Relaxed structures from a DFT study of these cases:
- N on Si's site with added H near the interface of HfO2 on Si(001)
- N on Si's site near the interface of HfO2 on Si(001)

They can include metastable forms and reference structures, such as a clean host or a free molecule. Learned potentials proposed many of the starting structures, and made any amorphous part.

A periodic cell (H5Hf39NO90Si103), relaxed in r2SCAN:
238
Lattice="10.8885 0 0 0 10.8885 0 -0.3885 -0.5417 31.6355" pbc="T T T"
O 1.373 9.406 0.156
O 1.215 4.191 0.268
Si 7.664 8.412 0.387
Si 0.174 10.506 0.394
Si 5.388 10.737 0.436
Si 2.416 3.103 0.547
Si -0.007 5.223 0.642
Si 7.474 3.215 0.73
Si 5.85 5.003 0.721
Si 2.421 8.261 0.685
Si 1.242 1.351 1.672
Si 9.349 9.511 1.696
Si 6.561 1.377 1.838
Si 3.993 4.143 1.919
Si 9.325 4.065 1.927
Si 6.715 6.829 1.892
Si 3.952 9.54 1.884
Si 1.155 6.79 1.952
Si 8.041 0.027 3.105
Si 10.75 2.648 3.145
Si 2.571 0.064 3.168
Si 5.31 8.168 3.227
Si 10.654 8.195 3.198
Si 5.244 2.704 3.274
Si 2.609 5.493 3.255
Si 8.076 5.517 3.292
Si 9.377 1.352 4.538
Si 1.219 4.069 4.52
Si 1.179 9.573 4.513
Si 6.691 9.567 4.522
Si 3.896 1.371 4.617
Si 6.65 4.112 4.565
Si 3.932 6.855 4.612
Si 9.406 6.854 4.65
Si 5.315 0.018 5.907
Si 10.726 0.017 5.917
Si 8.03 2.744 5.897
Si 2.558 2.759 5.947
Si 5.294 5.472 5.939
Si 10.789 5.454 5.918
Si 2.545 8.225 5.91
Si 8.015 8.226 5.939
Si 1.19 1.395 7.273
Si 6.664 1.393 7.278
Si 3.933 4.124 7.313
Si 9.396 4.11 7.253
Si 1.229 6.835 7.296
Si 6.655 6.854 7.275
Si 3.932 9.566 7.259
Si 9.377 9.565 7.311
Si 2.576 0.048 8.605
Si 10.742 2.765 8.631
Si 8.045 5.495 8.593
Si 5.282 8.207 8.623
Si 8.014 0.043 8.665
Si 5.314 2.759 8.654
Si 2.589 5.498 8.683
Si 10.741 8.192 8.653
Si 3.914 1.396 9.988
Si 9.392 1.42 10
Si 1.206 4.115 10.013
Si 6.71 4.155 9.971
Si 9.374 6.825 10.007
Si 3.96 6.878 10.031
Si 1.23 9.581 9.974
Si 6.623 9.558 10.005
Si -0.124 0.054 11.332
Si 5.355 5.5 11.34
Si 7.976 8.17 11.348
Si 5.255 0.042 11.357
Si 2.568 2.749 11.369
Si 8.08 2.826 11.351
Si 10.745 5.479 11.379
Si 2.59 8.268 11.366
Si 6.636 1.48 12.594
Si 3.981 4.133 12.648
Si 9.362 9.568 12.611
Si 1.238 6.873 12.675
Si 1.207 1.39 12.763
Si 9.439 4.134 12.818
Si 6.664 6.821 12.795
Si 3.906 9.619 12.805
Si 8.002 0.121 13.852
Si 5.333 2.801 14.032
Si 2.68 5.536 13.98
Si 10.707 8.215 13.966
Si 5.253 8.201 14.112
Si 2.549 0.121 14.228
Si -0.034 2.781 14.206
Si 8.049 5.458 14.188
Si 6.622 9.732 15.208
Si 9.274 1.399 15.342
Si 9.526 6.804 15.438
Si 1.135 9.494 15.434
Si 3.897 1.68 15.524
Si 1.595 4.098 15.461
Si 6.626 4.093 15.53
Si 3.927 6.824 15.535
N 2.986 3.146 16.224
Si 8.069 8.379 16.446
Si 10.317 -0.26 16.578
Si 2.018 7.675 16.632
Si 0.465 5.82 16.739
Si 5.427 0.201 16.789
Si 7.678 2.395 16.789
Si 5.034 5.192 16.901
O 3.828 3.975 17.167
O 9.154 9.514 17.208
O 6.607 1.236 17.327
O 6.944 7.65 17.33
H 2.594 2.511 17.691
H 8.348 2.967 17.985
H 2.247 8.106 18.026
O 4.881 10.083 17.977
O 10.603 0.404 18.056
O 0.063 5.366 18.235
O 5.529 5.652 18.393
O 2.589 2.164 18.623
Hf 5.922 7.936 19.046
Hf 9.22 10.179 19.319
O 7.685 8.941 19.428
Hf 0.991 1.317 19.533
O 3.868 7.837 19.57
O 1.633 10.202 19.596
Hf 3.638 9.943 19.746
O 10.574 2.769 19.791
O 8.602 6.072 19.82
O 8.086 0.847 19.884
O 5.941 2.953 19.969
Hf 10.139 4.778 19.961
O 4.323 0.946 20.223
Hf 3.925 3.053 20.224
O 10.085 8.665 20.297
Hf 6.8 4.83 20.423
O 2.461 4.458 20.525
O 6.506 6.978 20.641
O 5.464 9.577 20.621
O 8.509 3.715 20.668
O 10.456 0.297 20.824
Hf 6.283 0.713 20.854
O 4.798 4.977 21.048
Hf 3.316 6.517 21.125
Hf 8.379 7.727 21.113
O 2.018 1.855 21.179
Hf 9.191 1.949 21.409
Hf 0.836 9.497 21.514
O 0.328 5.196 21.557
O 1.498 7.56 21.579
O 2.926 9.962 21.695
O 7.518 9.962 21.922
O 7.28 1.898 22.192
O 4.016 2.825 22.285
Hf 1.655 3.729 22.329
O 4.434 7.557 22.305
O 9.12 6.277 22.407
O 6.884 4.882 22.471
O -0.242 2.759 22.59
O 5.243 0.377 22.719
Hf 3.2 0.813 22.739
O 10.135 8.66 22.828
Hf 5.639 9.039 22.795
O 3.023 5.382 22.941
Hf 0.143 6.694 23
Hf 5.006 4.471 23.224
O 7.38 7.913 23.159
O 1.024 -0.347 23.315
O 9.197 0.712 23.403
O 2.031 2.17 23.734
Hf 8.586 9.7 23.698
Hf 7.817 5.959 24.002
Hf 0.192 1.407 24.117
Hf 6.769 1.431 24.108
O 0.854 4.98 24.068
O 1.619 7.676 24.343
O 6.003 3.206 24.407
O 3.288 -0.313 24.507
O 5.724 5.946 24.511
O 6.672 10.295 24.515
O 9.923 6.605 24.831
O 4.939 8.531 24.758
Hf 2.606 5.946 24.951
O 3.657 4.192 25.094
O 8.527 4.389 25.207
Hf 1.648 9.53 25.269
O 5.112 1.301 25.594
O 0.224 2.809 25.553
O 8.902 9.589 25.682
O 0.731 0.353 25.832
O 8.004 1.486 25.76
Hf 10.498 4.756 25.77
O 7.64 7.047 25.796
Hf 4.778 10.237 25.9
Hf 5.665 7.205 26.106
Hf 4.363 2.953 26.422
O 1.391 5.615 26.544
O 3.647 6.784 26.491
Hf 9.407 7.74 26.558
O 0.355 8.643 26.75
Hf 7.775 3.262 26.838
O 3.054 9.433 26.803
O 5.915 4.167 26.891
O 6.217 9.153 27.052
Hf 8.004 -0.161 27.278
Hf 0.465 1.792 27.376
O 2.49 2.668 27.357
O 9.751 3.35 27.361
O 9.867 5.956 27.502
O 4.479 0.303 27.934
O 9.805 0.461 27.867
O 7.079 1.675 27.993
Hf 2.298 6.64 28.108
O 6.118 6.706 28.115
O 8.883 8.865 28.198
O 1.422 0.188 28.567
O 7.806 4.298 28.741
O 3.649 5.275 28.694
Hf -0.082 9.688 28.694
O 4.723 2.933 28.771
Hf 3.116 9.895 28.805
Hf 5.836 4.864 28.879
Hf 10.059 4.601 29.021
O 1.638 8.43 29.014
O 0.506 2.952 29.104
O 6.939 -0.458 29.169
Hf 2.48 3.608 29.163
O 1.17 5.348 29.177
Hf 6.382 8.465 29.173
Hf 5.627 1.142 29.267
O 4.406 8.454 29.282
O 7.518 7.378 30.501
O 10.195 10.226 30.513
O 4.45 -0.009 30.662
O 2.779 2.432 30.748
O 5.373 4.887 30.8
H 7.301 2.335 30.889
O 9.762 5.127 30.911
H 2.687 7.036 31.17
O 6.118 9.049 31.597

A periodic cell (H5Hf39NO90Si103), relaxed in r2SCAN:
238
Lattice="10.8885 0 0 0 10.8885 0 -0.3885 -0.5417 31.6355" pbc="T T T"
O 1.28 9.281 0.162
O 1.157 4.089 0.284
Si 7.611 8.352 0.374
Si 0.144 10.447 0.391
Si 5.336 10.688 0.415
Si 2.396 3.041 0.523
Si 7.417 3.141 0.737
Si 5.807 4.942 0.716
Si 10.853 5.152 0.651
Si 2.363 8.172 0.684
Si 1.223 1.272 1.667
Si 9.3 9.443 1.682
Si 6.505 1.299 1.844
Si 9.276 3.988 1.917
Si 3.952 4.069 1.924
Si 6.669 6.76 1.892
Si 3.9 9.464 1.864
Si 1.12 6.699 1.978
Si 10.696 2.552 3.13
Si 7.978 10.82 3.106
Si 2.518 -0.035 3.171
Si 5.244 8.078 3.22
Si 10.592 8.105 3.193
Si 5.18 2.613 3.283
Si 2.557 5.387 3.28
Si 8.015 5.424 3.292
Si 9.321 1.253 4.533
Si 1.153 3.955 4.528
Si 1.12 9.471 4.516
Si 6.626 9.465 4.524
Si 3.835 1.264 4.625
Si 6.59 4.015 4.574
Si 3.878 6.755 4.625
Si 9.346 6.755 4.651
Si 5.245 -0.099 5.917
Si 10.654 -0.095 5.921
Si 7.963 2.63 5.903
Si 10.714 5.338 5.922
Si 2.474 8.111 5.92
Si 7.94 8.11 5.943
Si 2.475 2.628 5.957
Si 5.226 5.359 5.958
Si 1.109 1.262 7.301
Si 6.593 1.271 7.286
Si 3.851 3.989 7.313
Si 9.323 3.991 7.266
Si 1.157 6.707 7.302
Si 6.587 6.739 7.297
Si 3.863 9.443 7.275
Si 9.304 9.443 7.314
Si 2.493 -0.102 8.631
Si 7.964 5.361 8.615
Si 7.932 -0.093 8.673
Si 5.22 2.617 8.66
Si 10.649 2.634 8.656
Si 2.502 5.347 8.688
Si 5.199 8.075 8.651
Si 10.655 8.052 8.655
Si 3.828 1.248 10.012
Si 9.284 1.286 10.021
Si 1.119 3.975 10.041
Si 6.598 4.022 9.973
Si 3.877 6.705 10.039
Si 9.3 6.686 10.03
Si 1.155 9.4 9.995
Si 6.545 9.429 10.031
Si 10.683 -0.1 11.31
Si 5.155 -0.115 11.395
Si 2.485 2.607 11.396
Si 7.92 2.679 11.359
Si 5.255 5.341 11.38
Si 10.654 5.329 11.419
Si 2.492 8.035 11.392
Si 7.882 8.011 11.368
Si 9.289 9.417 12.586
Si 1.131 1.209 12.749
Si 6.466 1.376 12.658
Si 3.892 3.971 12.72
Si 9.276 3.992 12.799
Si 1.179 6.64 12.784
Si 6.565 6.662 12.833
Si 3.828 9.367 12.792
Si 7.891 -0.028 13.778
Si 10.635 8.075 13.963
Si 10.65 2.58 14.104
Si 2.497 -0.125 14.156
Si 5.156 2.662 14.204
Si 2.626 5.281 14.18
Si 7.893 5.27 14.245
Si 5.143 7.982 14.192
Si 6.529 9.613 15.14
Si 9.132 1.239 15.275
Si 1.482 3.575 15.4
Si 9.341 6.741 15.392
Si 1.061 9.377 15.412
Si 3.697 1.342 15.593
Si 6.467 3.992 15.704
Si 3.906 6.576 15.755
N 2.447 2.417 16.323
H 0.727 4.486 16.432
Si 8.015 8.394 16.426
Si 10.27 10.572 16.529
Si 2.021 7.652 16.671
Si 5.407 0.056 16.759
Si 7.623 2.265 16.78
Si 0.222 6.127 16.851
O 9.132 9.464 17.172
O 6.553 1.107 17.327
O 6.885 7.735 17.324
Si 5.109 5.114 17.398
O 1.998 2.082 17.625
H 8.379 2.778 17.949
O 4.936 9.908 17.933
O 10.52 0.412 17.974
O 4.16 4.03 18.119
H 2.164 8.055 18.088
O -0.025 5.627 18.323
O 5.9 5.861 18.636
Hf 6.002 8.046 19.107
Hf 1.028 1.479 19.266
Hf 9.228 10.282 19.31
O 7.762 8.991 19.402
O 1.713 10.377 19.463
O 3.933 7.961 19.586
O 10.595 2.922 19.667
Hf 3.708 10.104 19.68
O 4.365 1.173 19.823
O 8.091 0.955 19.875
O 8.606 6.202 19.871
O 6.061 3.087 20.125
Hf 4.007 3.334 20.064
Hf 10.134 4.904 20.052
O 10.173 8.808 20.271
O 2.539 4.71 20.478
Hf 6.889 5.037 20.508
O 5.535 9.826 20.596
O 10.55 0.464 20.696
O 8.556 3.826 20.717
Hf 6.254 1.044 20.755
O 2.151 2.141 20.849
O 6.571 7.234 20.856
O 4.871 5.156 21.073
Hf 3.354 6.696 21.141
Hf 8.47 7.916 21.206
Hf 9.266 2.041 21.366
Hf 0.887 9.663 21.435
O 0.416 5.334 21.57
O 1.551 7.729 21.573
O 2.956 10.187 21.592
O 7.734 9.896 21.861
O 7.38 1.979 22.203
O 4.045 2.967 22.241
Hf 1.761 3.858 22.233
O 4.426 7.781 22.334
O 9.189 6.369 22.421
O -0.147 2.865 22.495
O 6.941 4.966 22.545
O 5.289 0.547 22.615
Hf 3.266 0.944 22.717
Hf 5.782 9.147 22.709
O 10.208 8.77 22.812
O 3.076 5.517 22.94
Hf 0.215 6.823 23.01
Hf 5.03 4.568 23.217
O 1.084 -0.212 23.254
O 7.489 8.012 23.294
O 9.292 0.82 23.372
O 2.072 2.299 23.624
Hf 8.676 9.812 23.723
Hf 7.878 6.054 24.034
Hf 0.253 1.54 24.064
Hf 6.829 1.545 24.101
O 0.911 5.098 24.075
O 1.674 7.784 24.346
O 5.977 3.282 24.434
O 6.731 10.412 24.378
O 3.348 -0.186 24.46
O 5.761 6.04 24.52
O 5.034 8.644 24.741
O 9.977 6.711 24.845
Hf 2.657 6.047 24.957
O 3.686 4.289 25.086
O 8.594 4.459 25.228
Hf 1.694 9.641 25.239
O 0.299 2.914 25.526
O 5.19 1.357 25.609
O 8.887 9.655 25.715
O 0.77 0.462 25.777
O 8.044 1.555 25.765
Hf 10.571 4.857 25.768
O 7.696 7.067 25.873
Hf 4.815 10.307 25.881
Hf 5.718 7.301 26.088
Hf 4.449 3.042 26.375
O 3.706 6.891 26.494
O 1.461 5.713 26.567
Hf 9.452 7.811 26.578
O 0.38 8.78 26.716
O 3.084 9.547 26.764
Hf 7.858 3.322 26.861
O 5.996 4.219 26.909
O 6.267 9.24 27.052
Hf 8.052 -0.108 27.325
Hf 0.531 1.871 27.345
O 2.569 2.727 27.326
O 9.836 3.425 27.361
O 9.948 6.038 27.525
O 4.541 0.345 27.946
O 9.865 0.541 27.859
O 7.141 1.723 28.029
Hf 2.406 6.711 28.136
O 6.157 6.758 28.108
O 8.941 8.941 28.222
O 1.477 0.263 28.546
O 3.739 5.312 28.667
Hf -0.028 9.762 28.677
O 4.782 2.973 28.775
O 7.877 4.348 28.752
Hf 3.155 9.972 28.796
Hf 5.912 4.917 28.888
Hf 10.165 4.663 29.021
O 1.671 8.504 28.996
O 0.597 3.012 29.083
Hf 2.576 3.642 29.143
O 6.967 -0.43 29.21
O 1.27 5.4 29.203
O 4.379 8.435 29.207
Hf 6.365 8.498 29.17
Hf 5.679 1.188 29.281
O 7.465 7.338 30.483
O 10.232 10.253 30.513
O 4.426 -0.044 30.636
O 2.794 2.438 30.738
O 5.363 4.851 30.802
H 7.248 2.258 30.895
O 9.788 5.118 30.917
H 2.63 6.951 31.168
O 6.064 8.995 31.578

A periodic cell (H5Hf39NO90Si103, charge -1, net moment 1 μB), relaxed in r2SCAN:
238
Lattice="10.8885 0 0 0 10.8885 0 -0.3885 -0.5417 31.6355" pbc="T T T"
O 1.29 9.318 0.154
O 1.153 4.122 0.287
Si 7.614 8.378 0.385
Si 0.138 10.468 0.382
Si 5.342 10.712 0.419
Si 2.384 3.066 0.538
Si 10.842 5.18 0.646
Si 7.412 3.168 0.738
Si 5.803 4.968 0.713
Si 2.365 8.203 0.684
Si 1.207 1.3 1.668
Si 9.3 9.474 1.688
Si 6.501 1.331 1.85
Si 9.268 4.021 1.919
Si 3.945 4.103 1.925
Si 6.661 6.788 1.893
Si 3.897 9.497 1.864
Si 1.11 6.735 1.97
Si 7.978 -0.032 3.109
Si 10.687 2.589 3.133
Si 2.513 -0.001 3.169
Si 5.239 8.114 3.221
Si 10.591 8.14 3.198
Si 5.177 2.65 3.286
Si 2.549 5.429 3.274
Si 8.009 5.458 3.294
Si 9.313 1.294 4.539
Si 1.143 4.002 4.524
Si 1.116 9.51 4.52
Si 6.621 9.504 4.523
Si 3.826 1.303 4.624
Si 6.584 4.053 4.579
Si 3.869 6.796 4.624
Si 9.338 6.794 4.652
Si 5.24 -0.057 5.917
Si 10.651 -0.052 5.923
Si 2.466 2.676 5.948
Si 7.957 2.673 5.909
Si 10.707 5.382 5.926
Si 2.47 8.153 5.924
Si 7.935 8.153 5.943
Si 5.219 5.403 5.958
Si 1.102 1.319 7.296
Si 6.584 1.315 7.29
Si 3.839 4.034 7.307
Si 9.314 4.039 7.272
Si 1.148 6.756 7.308
Si 6.58 6.786 7.296
Si 3.857 9.488 7.278
Si 9.296 9.49 7.313
Si 2.491 -0.036 8.621
Si 7.955 5.412 8.62
Si 7.928 -0.046 8.677
Si 5.207 2.667 8.656
Si 10.641 2.683 8.662
Si 2.494 5.392 8.687
Si 5.194 8.119 8.654
Si 10.648 8.11 8.66
Si 3.823 1.301 10.019
Si 9.273 1.341 10.03
Si 1.113 4.023 10.046
Si 6.575 4.075 9.968
Si 3.868 6.749 10.037
Si 9.293 6.74 10.033
Si 1.145 9.488 9.98
Si 6.54 9.477 10.032
Si 10.684 -0.026 11.331
Si 2.483 8.118 11.347
Si 5.159 -0.058 11.4
Si 2.481 2.658 11.408
Si 7.892 2.734 11.353
Si 5.233 5.378 11.393
Si 10.652 5.387 11.419
Si 7.872 8.064 11.373
Si 9.282 9.479 12.584
Si 6.454 1.433 12.685
Si 1.188 6.742 12.734
Si 1.124 1.291 12.787
Si 3.867 4.017 12.753
Si 9.249 4.046 12.776
Si 6.548 6.708 12.832
Si 3.827 9.413 12.772
Si 7.91 0.043 13.794
Si 10.615 8.116 13.945
Si 2.488 -0.111 14.145
Si 10.656 2.717 14.113
Si 2.594 5.399 14.128
Si 5.122 2.691 14.248
Si 7.9 5.341 14.237
Si 5.133 8.031 14.193
Si 6.572 9.624 15.128
Si 9.175 1.307 15.286
Si 1.166 4.098 15.42
Si 9.382 6.761 15.408
Si 1.066 9.369 15.407
Si 3.769 1.228 15.63
Si 6.491 4.021 15.687
Si 3.882 6.633 15.747
H 1.538 1.567 16.245
Si 8.05 8.396 16.397
Si 10.295 10.592 16.52
N 2.396 2.022 16.564
Si 0.275 5.845 16.681
Si 1.924 7.582 16.666
Si 5.471 0.005 16.768
Si 7.631 2.283 16.785
O 9.135 9.509 17.168
O 6.57 1.113 17.331
O 6.923 7.75 17.318
Si 5.125 5.136 17.35
O 10.602 0.409 17.976
O 2.36 1.904 17.975
H 8.361 2.804 17.967
O 4.993 9.887 17.976
O 4.199 4.031 18.08
H 2.055 8.023 18.075
O -0.052 5.412 18.197
O 5.92 5.863 18.609
Hf 6.018 8.029 19.081
Hf 9.258 10.24 19.291
Hf 1.042 1.378 19.407
O 7.775 8.979 19.419
O 1.695 10.262 19.544
O 3.938 7.922 19.582
O 10.627 2.846 19.732
Hf 3.71 10.046 19.7
O 8.116 0.909 19.868
O 4.371 1.12 19.905
O 8.641 6.184 19.875
Hf 4.027 3.275 19.99
Hf 10.167 4.863 19.964
O 6.067 3.046 20.098
O 10.18 8.759 20.265
O 2.533 4.598 20.467
Hf 6.9 5.014 20.468
O 8.565 3.796 20.646
O 5.53 9.774 20.617
O 10.529 0.39 20.75
Hf 6.28 0.989 20.757
O 6.583 7.199 20.834
O 2.142 2.011 20.971
O 4.87 5.112 21.027
Hf 3.372 6.634 21.119
Hf 8.48 7.874 21.195
Hf 9.273 2.028 21.351
O 0.408 5.278 21.538
Hf 0.894 9.581 21.461
O 1.555 7.658 21.578
O 2.976 10.129 21.633
O 7.703 9.88 21.884
O 7.39 1.969 22.181
O 4.062 2.933 22.224
Hf 1.759 3.805 22.235
O 4.436 7.708 22.32
O 9.179 6.32 22.433
O -0.153 2.817 22.525
O 6.939 4.945 22.509
O 5.321 0.522 22.629
Hf 3.297 0.937 22.684
Hf 5.773 9.101 22.707
O 10.179 8.701 22.796
O 3.08 5.459 22.924
Hf 0.203 6.752 22.994
Hf 5.045 4.516 23.189
O 1.039 -0.305 23.298
O 7.476 7.971 23.292
O 9.259 0.79 23.408
O 2.082 2.239 23.644
Hf 8.671 9.768 23.716
Hf 7.867 6.014 24.022
Hf 0.255 1.481 24.07
Hf 6.85 1.507 24.077
O 0.912 5.043 24.061
O 1.671 7.731 24.341
O 3.345 -0.225 24.449
O 6.032 3.257 24.399
O 6.72 10.373 24.411
O 5.75 5.998 24.512
O 5.019 8.601 24.731
O 9.979 6.662 24.844
Hf 2.661 5.998 24.935
O 3.692 4.234 25.076
O 8.589 4.421 25.217
Hf 1.7 9.602 25.218
O 0.287 2.865 25.527
O 5.179 1.347 25.581
O 8.893 9.617 25.71
O 0.786 0.421 25.798
O 8.036 1.516 25.777
Hf 10.562 4.81 25.758
Hf 4.826 10.286 25.849
O 7.689 7.027 25.868
Hf 5.709 7.265 26.076
Hf 4.419 2.996 26.387
O 1.456 5.658 26.545
O 3.697 6.844 26.483
Hf 9.45 7.775 26.565
O 0.384 8.73 26.718
Hf 7.836 3.292 26.843
O 3.1 9.504 26.754
O 5.97 4.181 26.902
O 6.267 9.211 27.041
Hf 8.043 -0.133 27.308
Hf 0.517 1.833 27.346
O 2.549 2.696 27.336
O 9.814 3.385 27.355
O 9.945 5.998 27.514
O 4.536 0.338 27.921
O 9.86 0.498 27.854
O 7.138 1.706 28.029
Hf 2.37 6.67 28.106
O 6.141 6.733 28.105
O 8.935 8.898 28.217
O 1.472 0.228 28.552
O 7.861 4.332 28.74
O 3.712 5.292 28.667
Hf -0.033 9.724 28.672
O 4.763 2.954 28.786
Hf 3.157 9.939 28.761
Hf 5.891 4.892 28.877
Hf 10.133 4.629 29.013
O 1.679 8.466 28.986
O 0.572 2.981 29.087
Hf 2.548 3.623 29.148
O 6.968 -0.446 29.195
O 1.243 5.371 29.191
O 4.41 8.454 29.238
Hf 6.386 8.481 29.156
Hf 5.668 1.166 29.27
O 7.477 7.354 30.498
O 10.215 10.245 30.501
O 4.44 -0.019 30.64
O 2.777 2.443 30.753
O 5.364 4.867 30.796
H 7.242 2.284 30.896
O 9.774 5.122 30.905
H 2.633 6.975 31.172
O 6.076 9.022 31.598

A periodic cell (H5Hf39NO90Si103, charge -1, net moment 1 μB), relaxed in r2SCAN:
238
Lattice="10.8885 0 0 0 10.8885 0 -0.3885 -0.5417 31.6355" pbc="T T T"
O 6.452 9.563 0.043
O 1.307 9.361 0.165
O 1.121 4.132 0.313
Si 7.615 8.4 0.413
Si 0.134 10.494 0.373
Si 5.329 10.713 0.444
Si 2.36 3.085 0.556
Si 10.827 5.213 0.646
Si 7.41 3.22 0.727
Si 5.805 5.034 0.712
Si 2.368 8.234 0.695
Si 1.184 1.331 1.675
Si 9.299 9.514 1.692
Si 6.489 1.38 1.831
Si 9.248 4.071 1.93
Si 3.935 4.157 1.905
Si 6.662 6.826 1.928
Si 3.881 9.53 1.894
Si 1.096 6.774 1.966
Si 7.97 0.023 3.096
Si 10.673 2.635 3.131
Si 2.494 0.043 3.176
Si 5.235 8.158 3.238
Si 10.586 8.187 3.197
Si 5.17 2.708 3.265
Si 2.546 5.477 3.265
Si 8.005 5.502 3.316
Si 9.296 1.348 4.532
Si 1.136 4.052 4.509
Si 1.101 9.559 4.521
Si 6.614 9.566 4.516
Si 3.816 1.366 4.604
Si 6.569 4.101 4.575
Si 3.855 6.846 4.623
Si 9.332 6.851 4.653
Si 5.227 0.01 5.899
Si 10.637 0.005 5.916
Si 2.462 2.735 5.937
Si 7.943 2.728 5.903
Si 10.706 5.436 5.913
Si 2.459 8.209 5.92
Si 7.927 8.217 5.935
Si 5.207 5.457 5.952
Si 1.095 1.379 7.276
Si 6.565 1.379 7.274
Si 3.825 4.098 7.297
Si 9.305 4.101 7.25
Si 1.135 6.814 7.293
Si 6.566 6.851 7.278
Si 3.843 9.559 7.256
Si 9.281 9.555 7.305
Si 2.476 0.025 8.614
Si 5.194 2.734 8.645
Si 10.637 2.748 8.637
Si 7.951 5.484 8.595
Si 5.182 8.197 8.629
Si 10.636 8.17 8.645
Si 7.906 0.023 8.66
Si 2.482 5.461 8.677
Si 6.572 4.152 9.934
Si 3.805 1.374 9.999
Si 9.266 1.408 9.989
Si 1.097 4.094 10.022
Si 3.846 6.844 10.006
Si 9.277 6.815 10.016
Si 1.123 9.547 9.966
Si 6.522 9.551 10.012
Si 10.643 0.027 11.306
Si 7.91 2.817 11.315
Si 5.238 5.488 11.338
Si 5.142 0.014 11.383
Si 2.454 2.726 11.388
Si 10.638 5.463 11.401
Si 2.463 8.195 11.357
Si 7.864 8.152 11.36
Si 6.481 1.51 12.611
Si 3.864 4.136 12.649
Si 9.258 9.55 12.606
Si 1.067 1.347 12.737
Si 1.149 6.82 12.734
Si 9.241 4.129 12.757
Si 6.533 6.813 12.803
Si 3.788 9.518 12.769
Si 7.876 0.121 13.824
Si 10.581 8.183 13.993
Si 2.429 -0.002 14.135
Si 5.156 2.81 14.092
Si 10.628 2.775 14.093
Si 2.6 5.476 14.085
Si 7.9 5.455 14.208
Si 5.121 8.142 14.175
Si 6.461 9.783 15.161
Si 9.149 1.395 15.306
Si 3.6 1.611 15.415
Si 1.355 3.95 15.362
Si 1.048 9.443 15.428
Si 9.366 6.807 15.474
Si 6.48 4.12 15.578
Si 3.888 6.725 15.698
N 2.425 2.747 16.034
Si 7.955 8.51 16.428
Si 10.268 -0.22 16.573
Si 5.213 0.305 16.695
Si 0.343 5.74 16.682
Si 1.905 7.6 16.667
Si 7.559 2.398 16.779
H 2.471 2.718 17.084
O 9.076 9.593 17.165
O 6.411 1.31 17.266
Si 5.187 5.224 17.345
O 6.727 7.984 17.3
O 4.621 10.276 17.887
O 10.603 0.418 18.037
H 8.246 2.929 17.981
O 4.23 4.169 18.052
H 2.053 8.007 18.084
O 0.013 5.286 18.186
O 2.592 2.187 18.592
O 6.071 5.877 18.568
Hf 6.072 7.982 19.214
O 7.868 8.856 19.425
Hf 9.277 10.217 19.362
Hf 1.098 1.357 19.469
O 3.979 7.903 19.552
O 1.689 10.23 19.561
Hf 3.696 10.011 19.725
O 10.614 2.768 19.806
O 8.1 0.874 19.868
Hf 3.917 3.187 19.873
O 8.679 6.104 19.862
O 6.018 2.982 20.045
Hf 10.189 4.779 19.98
O 10.249 8.684 20.233
O 4.285 1.052 20.271
O 2.519 4.506 20.498
Hf 6.916 4.937 20.481
O 5.606 9.726 20.528
O 8.567 3.728 20.663
Hf 6.28 1.013 20.787
O 10.476 0.29 20.851
O 6.658 7.12 20.901
O 4.894 5.129 21.01
Hf 3.386 6.595 21.123
O 1.962 1.838 21.221
Hf 8.587 7.793 21.211
Hf 9.301 1.969 21.411
Hf 0.895 9.515 21.486
O 0.426 5.181 21.554
O 1.559 7.578 21.567
O 2.943 10.033 21.683
O 7.803 9.77 21.862
O 7.394 1.945 22.208
O 3.993 2.946 22.187
Hf 1.784 3.715 22.296
O 4.472 7.701 22.278
O 9.204 6.191 22.435
O 6.949 4.836 22.524
Hf 3.348 0.903 22.609
O -0.161 2.776 22.623
O 5.377 0.433 22.656
O 10.177 8.559 22.744
Hf 5.862 9.039 22.695
O 3.083 5.48 22.908
Hf 0.232 6.652 22.988
Hf 5.02 4.493 23.137
O 7.534 7.891 23.319
O 0.927 10.436 23.393
O 9.241 0.765 23.463
O 2.151 2.12 23.741
Hf 8.749 9.707 23.717
Hf 7.895 5.93 24.026
Hf 0.296 1.413 24.113
Hf 6.905 1.413 24.11
O 0.944 4.964 24.084
O 1.666 7.677 24.336
O 3.35 -0.304 24.449
O 5.867 3.112 24.367
O 6.828 10.286 24.357
O 5.789 5.908 24.521
O 5.088 8.537 24.706
O 10.001 6.575 24.848
Hf 2.666 5.982 24.939
O 3.671 4.221 24.969
Hf 1.709 9.549 25.218
O 8.587 4.332 25.259
O 5.301 1.19 25.619
O 0.326 2.803 25.572
O 8.946 9.547 25.716
O 8.057 1.454 25.827
Hf -0.31 4.738 25.775
O 0.836 0.367 25.85
O 7.727 6.945 25.881
Hf 4.806 10.183 25.85
Hf 5.754 7.195 26.068
Hf 4.46 2.924 26.156
O 3.733 6.797 26.477
O 1.482 5.613 26.559
Hf 9.484 7.709 26.568
O 0.417 8.657 26.743
O 3.116 9.437 26.784
Hf 7.872 3.216 26.925
O 5.934 4.001 26.944
O 6.292 9.137 27.034
Hf 8.071 -0.201 27.331
O 2.687 2.633 27.322
Hf 0.564 1.767 27.378
O 9.853 3.322 27.405
O 9.985 5.931 27.529
O 9.897 0.437 27.86
O 4.557 0.287 27.951
O 7.199 1.627 28.097
Hf 2.414 6.625 28.111
O 6.171 6.644 28.088
O 8.973 8.828 28.221
O 1.503 0.17 28.585
O 3.762 5.235 28.65
Hf -0.002 9.659 28.678
O 7.867 4.277 28.76
Hf 3.187 9.889 28.79
Hf 5.897 4.812 28.915
Hf 10.232 4.587 29.028
O 1.704 8.408 29.014
O 0.667 2.938 29.081
O 4.846 2.91 29.106
Hf 2.659 3.549 29.135
Hf 6.402 8.398 29.129
O 1.311 5.324 29.214
O 4.429 8.378 29.243
O 6.999 10.342 29.213
Hf 5.698 1.092 29.298
O 7.493 7.371 30.536
O 10.208 10.237 30.491
O 4.421 -0.078 30.647
O 2.75 2.406 30.791
O 5.396 5.034 30.83
H 7.314 2.33 30.911
O 9.785 5.136 30.89
H 2.653 7.003 31.199
